{"formula": "AlInSr", "sg": "Pnma, no. 62", "case": "wavelength: 300, thickness: 10", "xc": "DFT (PBE)", "minimum plasma energy over polarizations [eV]": 2.41, "optical reflectance for 300 nm light [%]": 63, "plasmonic figure of merit −ε′/ε″ at 300 nm": 1.17, "L*": 84, "color coordinate a*": 2, "b* component in CIE L*a*b* color space": -3}
{"formula": "As2Ni2Sr", "sg": "I4/mmm, no. 139", "case": "wavelength: 633, thickness: 10", "xc": "DFT (PBEsol)", "minimum plasma energy over polarizations [eV]": 4.26, "middle principal plasma frequency normalised by the highest": 0.83, "width of the transparency window above the lowest plasmon [eV]": 0.00, "optical reflectance for 633 nm light [%]": 55, "plasmonic figure of merit −ε′/ε″ at 633 nm": 0.19, "L*": 75}